Calculated properties

crystal	space group	system	functional	mean atomic volume [Å^3/atom]
Sr4Mg4Si3Ge	Pm	-	r2SCAN meta-GGA	25.5
Ti2MoAl	P4_2/mmc	-	DFT-LDA	15.1
Mg3SSe2	Immm	-	DFT-LDA	18.7
SrHN	I4mm	-	r2SCAN meta-GGA	14.3
SnTiS2Se2	P3m1	pressure: 4 GPa	rVV10	21.5
Ba2CN2Br2	C2/m	-	r2SCAN meta-GGA	26.8
K3RbIn2Sb2	Pm	-	MACE-MPA-0 (machine-learned potential)	38.8
SiPb	Iba2	-	DFT (PBEsol)	26.6
Co2Ga3	P-3m1	-	AM05	13.2
YGe3	Cmcm	+2.4% biaxial strain in the (010) plane	DFT (PBEsol)	20.7
Ba2GdSbO6	Fm-3m	-	OFR2	15.2
V3Ta2NbC6	P4mm	-	OFR2	10.2